Formula, Space group, System, Method, Result
W3Mo2S10, Cm, "sheet, 1 layer", r2SCAN+D3(BJ), cleaving energy 0.5 J/m2
rhombohedral ordered Cd0.4Zn0.6Te, R3m, "selenium-on-tellurium substitution (site 4 of 5), 1 in 20", DFT (r2SCAN), "lattice parameter a 4.423 Å; c 54.62 Å; doped-site bond distance d_avg, averaged over the 4 nearest neighbours 2.546 Å; volumetric strain based on volume per atom -1.023 %"